{"compound": "hexagonal Rh3TbB2", "space_group": "#191", "method": "r²SCAN", "absorption of a small sphere in water (400 to 700 nm) [μm²/μm³]": 18, "absorption of a small sphere in water (700 to 1350 nm) [μm²/μm³]": 3.7}
{"compound": "orthorhombic In2Zn3Au8", "space_group": "#65", "method": "r²SCAN", "absorption of a small sphere in water (400 to 700 nm) [μm²/μm³]": 18, "absorption of a small sphere in water (700 to 1350 nm) [μm²/μm³]": 1.7}
{"compound": "monoclinic MoNb2S6", "space_group": "#12", "method": "r2SCAN+rVV10", "absorption of a small sphere in water (400 to 700 nm) [μm²/μm³]": 14, "absorption of a small sphere in water (700 to 1350 nm) [μm²/μm³]": 4.7}
{"compound": "tetragonal Al2RhNiCo2Mn2", "space_group": "#115", "method": "r²SCAN", "absorption of a small sphere in water (400 to 700 nm) [μm²/μm³]": 12, "absorption of a small sphere in water (700 to 1350 nm) [μm²/μm³]": 5.8}
{"compound": "pilsenite (Bi4Te3)", "method": "r2SCAN+rVV10", "absorption of a small sphere in water (400 to 700 nm) [μm²/μm³]": 7.6, "absorption of a small sphere in water (700 to 1350 nm) [μm²/μm³]": 2.1}
{"compound": "tetragonal AgPt3Ti8", "space_group": "#123", "method": "r²SCAN", "absorption of a small sphere in water (400 to 700 nm) [μm²/μm³]": 15, "absorption of a small sphere in water (700 to 1350 nm) [μm²/μm³]": 4.2}
{"compound": "orthorhombic Pd2La3Si3", "space_group": "#63", "method": "r²SCAN", "absorption of a small sphere in water (400 to 700 nm) [μm²/μm³]": 16, "absorption of a small sphere in water (700 to 1350 nm) [μm²/μm³]": 6.8}
{"compound": "monoclinic Cu2Pd8Nb", "space_group": "#12", "method": "r²SCAN", "absorption of a small sphere in water (400 to 700 nm) [μm²/μm³]": 12, "absorption of a small sphere in water (700 to 1350 nm) [μm²/μm³]": 2.8}